DFT results

intermetallic VRh3 (space group R-3m, no. 166)
functional: MACE-MPA-0 (machine-learned potential)
highest zone-centre vibration of the computed cell: 243.0 cm⁻¹